Formula & Space group & Case & Functional & Remark & Result \\
\hline
substitutional Ta on an Hf site near the amorphous HfO$_2$/amorphous SiO$_2$ interface & - & layer: amorphous HfO$_2$, distance from interface 2: 0.1 Å, bonded atoms: 7 O & HSE06 & one site in one model; includes a wider rearrangement of the stack; this method missed its lab check & U_eff = E(q+1) + E(q−1) − 2E(q) at q = 0 -0.40 eV \\
non-crystalline In-Zn oxide of metal composition In:Zn = 1:5 & - & O atom (bonded to 4 Zn at 1.91 to 2.24 Å), defect-free quenched configuration #4 & r2SCAN & such values missed their lab check; a learned potential made the glass & ¹⁷O quadrupole coupling constant (C_Q) 3.76 MHz; asymmetry parameter η of the electric field gradient tensor 0.38 \\
hafnium carbide (HfC) & No. 225 & [111] tensile deformation with full transverse and shear relaxation & r2SCAN & past the first instability in r2SCAN & σ$_{true}$ (tension, ε = 17.5%) 66.7 GPa; σ$_{true}$ (tension, ε = 20%) 72.2 GPa; σ$_{true}$ (tension, ε = 22.5%) 76.9 GPa; σ$_{true}$ (tension, ε = 25%) 80.6 GPa; σ$_{true}$ (tension, ε = 27.5%) 83.5 GPa; σ$_{true}$ (tension, ε = 30%) 85.5 GPa \\
oxygen vacancy in amorphous In–Ga–Zn–O (In:Ga:Zn = 3:2:1) & - & model 6 (174 atoms/cell) & HISS + transition-state theory with r2SCAN prefactors & a learned potential made the glass; not checked against measurements; corrected for the glass's own relaxation & activation energy of the defect's diffusivity at charge +2, 100 to 400 °C 2.03 eV; common logarithm of the pre-exponential diffusion constant D₀ in cm² s⁻¹, charge state +2, 100 to 400 °C 0.2 \\
Nb_6 on clean Ta-terminated θ-TaN(0001) & - & without surface reaction & r2SCAN+rVV10 & this method missed its lab check; a larger cell may hold a lower, longer shape; the program warned about an electronic state; the slab's magnetism may be an artefact & flat-lying to heaped or upright conversion energy 0.37 eV \\
Hf$_{0.5}$Zr$_{0.5}$O$_2$ (polar orthorhombic, No. 29) doped with Ca and Ta on 6.25% and 12.5% of the cation sites respectively & - & fully relaxed, single Hf$_{13}$Zr$_{13}$Ta$_4$Ca$_2$O$_{64}$ SQS & r2SCAN & not checked against measurements & Hill-averaged bulk modulus 196 GPa; shear modulus (Voigt–Reuss–Hill average) 104 GPa \\
reaction Cr(CO)$_5$(OH$_2$)(g) + e⁻ → Cr(CO)$_4$(OH$_2$)⁻(g) + CO⁺(g) + e⁻ & - & - & PBE0-D3(BJ)//ωB97X-D3(BJ) & not checked against measurements & thermodynamic threshold (T = 0 K) 14.19 eV \\
interstitial H in amorphous Sn-Zn oxide (Sn:Zn = 1:1) & - & charge +1, as a hydroxyl whose O is bonded to Sn at 2.08 Å, Sn at 2.09 Å, with the next O 1.45 Å from H & r2SCAN & a learned potential made the glass; this method's wavenumbers just missed their lab check & O-H stretching frequency in the harmonic approximation 2304 cm^-1; O–H bond distance 1.038 Å; net charge on H by Bader partitioning 0.63 e \\
diamond cubic Si & Fd-3m & Ta on Si's site, neutral, 1 unpaired electron & HSE06 (partly with r2SCAN force constants) + T-matrix & not checked against measurements; leaves out scattering by the defect's spin or reorientation; rough, as its electronic state depends on the k-points & ν$_{res}$, lowest resonant scattering frequency of phonons, sharp or broad, from phase shifts 1.9 THz \\
cubic cerium dioxide & - & point defect $\mathrm{Sc_{Ce}}$, charge -1, atom: O with 1 Sc at 2.33 Å and 3 Ce at 2.33 Å, 2.3 Å from the defect & PBEsol ΔSCF on r2SCAN geometries & such values missed their lab check & ΔBE(O 1s) vs. defect-free bulk -0.27 eV \\
HfN & Fm-3m & interstitial Sb & r2SCAN & not checked against measurements; it pushes an atom of N off its site & solution energy of Sb relative to bulk Sb 12.58 eV \\
the gas-phase dissociation NbCl5(SMe2)⁺ (in loosely held pieces) → NbCl5 + Me2S⁺ & - & - & ωB97M-V//ωB97X-D3(BJ) & not checked against measurements; DFT may falsely share the charge between the ion's pieces & dissociation energy (T = 0 K) 0.59 eV \\
zirconium disilicide (ZrSi$_2$) & No. 63 & Al diffusion by exchange with a vacancy, substitutional on the Si site, bound to V_Si, lattice parameters c < a < b, chemical-potential bounds set by elemental phases or spontaneous vacancies, no competing compounds & RPBE on r2SCAN geometries & the same calculation in r2SCAN missed its lab check; diffusion in real samples may be far faster & Q with thermal equilibrium vacancies (Zr-rich limit) 1.23 eV; Q with thermal equilibrium vacancies (Si-rich limit) 2.06 eV \\
Mo(110) slab with a p(2×1) array of O adatoms in threefold-coordinated hollows (½ monolayer) & - & surface O atom (bonded to 3 Mo, and to Mo of the adsorbate; 0.1 Å above the adsorbate-free surface's top heavy atom) beside intact adsorbed MoOCl4, θ = 0.89 nm⁻² & r2SCAN ΔSCF on r2SCAN+rVV10 geometries & its lab check passed, but had no case like this; partly dissociated, with a bond stretched by over 18%; at best metastable, as a reacted form is lower & O 1s binding energy (referenced to the Fermi level, calibrated to one measured line) 530.42 eV \\
GaN(10$\bar{1}$0) with one NH$_2$ on each surface Ga atom and one H on each surface N atom & - & surface Ga atom (bonded to 3 N, and to O of the adsorbate; 1.9 Å below the adsorbate-free surface's top heavy atom) beside reacted O3 (split into H2NO (with NH2 from the slab, with no bond to the surface) and O2 (on Ga)), θ = 1.01 nm⁻² & PBEsol ΔSCF on r2SCAN+rVV10 geometries & its lab check passed, but had no case like this; its calibration, in a metal, may not carry over; other products may be lower & Ga 2p3/2 core-level binding energy (CLBE, from the surface's pre-adsorption vacuum level, aligned to one measured peak) 1120.99 eV \\
copper iodide (CuI) & No. 216 & [100] tensile deformation with full transverse and shear relaxation & PBEsol & past the first instability in r2SCAN & σ$_{true}$ (tension, ε = 30%) 10.6 GPa; σ$_{true}$ (tension, ε = 32.5%) 11.4 GPa; σ$_{true}$ (tension, ε = 35%) 12.1 GPa; σ$_{true}$ (tension, ε = 37.5%) 12.8 GPa; σ$_{true}$ (tension, ε = 40%) 13.5 GPa; σ$_{true}$ (tension, ε = 42.5%) 14.0 GPa \\
solid Cr(C12H13)2 (C12H13 has SMILES Cc1cc2c(C)ccc(C)[c-]2c1) & - & P21/c phase, molecular solid, 6 formula units in each primitive cell & r2SCAN-D4//rev-vdW-DF2 & the same calculation in rev-vdW-DF2 missed its lab check on differences between like compounds & ΔE$_{sub}$ (static, no vibrations) 116.3 kJ mol⁻¹; sublimation enthalpy at 298 K, estimated as the static lattice energy magnitude minus 2RT 111.3 kJ mol⁻¹; D4 term of the sublimation energy excluding zero-point and thermal effects 80.5 kJ mol⁻¹ \\
restructured form of amorphous SiO$_2$ with OH & - & one impact of a neutral 25 eV Ar atom, 0° off-normal, 0 K slab, initial line of flight 1.06 Å from O (z = 2.2 Å) and 1.50 Å from Si (z = 2.4 Å), depth z positive into the slab from the outermost host atom & r2SCAN molecular dynamics & the total energy wasn't well conserved; one trajectory, not a mean; a learned potential made the glass & E$_{kin}$ of the projectile at 36 fs 9.14 eV; E$_{kin}$ of the projectile at 46.5 fs 7.31 eV; E$_{kin}$ of the projectile at 87 fs 1.93 eV; E$_{kin}$ of the projectile at 147 fs 2.69 eV; E$_{kin}$ of the projectile at 180 fs 2.94 eV; E$_{kin}$ of the projectile at 229.5 fs 2.92 eV \\
zirconium carbide (ZrC) & No. 225 & Ge diffusion by exchange with a vacancy, substituting for C, as a complex with a vacant C site & PBEsol on r2SCAN geometries & not checked against measurements & E$_b$(solute–vacancy), with E$_b$ > 0 for attraction 0.13 eV \\
F out-diffusion at the Si/Ti-terminated Ti$_5$Si$_3$(0001) surface & - & 10.4 F/nm² adlayer (5 per cell), initial state: weakest-bound atom at its most stable site up to 2.15 Å deep, final state: at its most stable surface site, others adsorbed throughout & rev-vdW-DF2 & not checked against measurements & overall activation energy (no ZPE) 2.42 eV; ΔE$_{ZPE}$ (transition state minus initial state) -0.01 eV; frequency factor at 300 °C 5e+12 s⁻¹ \\
substitutional N on an O site near the amorphous SiO$_2$/amorphous InGaZnO$_4$ interface & - & at a depth of 1.3 Å in amorphous SiO$_2$ from interface 1, with 2 Si and 1 Zn nearest neighbors & HSE06 & one site in one model; shallow levels aren't counted & equilibrium trap charge state with E$_F$ at E$_v$ of a-InGaZnO$_4$ 1 e; q(E$_F$ = E$_{CBM}$), a-InGaZnO$_4$ -1 e \\
N_O defect near the interface of SiO$_2$ with the polar faces of GaN & - & a-SiO$_2$/GaN(000$\bar{1}$) N-face, interface 2, 1.2 Å into the a-SiO$_2$, site bonded to 2 Si & HSE06 & one site in one model & total spin moment in charge state +3 0.00 μ_B; N–N bond length, the shortest bond of the N atom, in charge state +3 1.248 Å; IAO charge of the N atom, charge state +3 -0.27 e \\
germanium (Ge) & - & $\mathrm{V_{Ge}}$-$\mathrm{N_{Ge}}$, at the measured lattice, charge 0, spin 1/2, about Cs symmetry, nucleus: Ge with 4 Ge at 2.44 to 2.48 Å, 5.86 Å from the atom with the most spin, mean of 2 alike & r2SCAN on HSE06 geometries & probably depends on the cell's size; sensitive to the k-mesh; rough, as it's sensitive to the k-mesh; the isotropic part lacks core polarization & ⁷³Ge Fermi contact hyperfine interaction -11.3 MHz; anisotropic ⁷³Ge hyperfine coupling constant b (A∥ = a + 2b) -2.31 MHz \\
aluminum nitride (AlN) & - & point defect $\mathrm{Pt_{Al}}$, defect charge +1, spin moment 2 μ$_B$, concentration 1·10²⁰ cm⁻³, RTA solution at T = 300 K, neglecting scattering by free electrons and holes & r2SCAN + T-matrix and Boltzmann transport & this method missed its lab check on dopants that give free carriers; the defect's scattering is probably a little low; leaves out scattering by the defect's spin or reorientation & frequency at which the cumulative κ$_L$ reaches 50% of its total 6.7 THz; mean free path below which phonons carry 50% of the heat 62 nm \\